## zinc-blende Ge0.5Si0.5, Rh replacing Ge, ordered structure, neutral charge state with 1 unpaired electron
r²SCAN results
remark: rough, as its electronic state depends on the k-points
on-site spring constant k_min of rhodium in the most compliant direction: 13.8 eV/Å²
intermediate principal value of the onsite force-constant tensor Φii of the rhodium atom: 13.8 eV/Å²
Rh self-force constant along the stiffest principal axis: 16.7 eV/Å²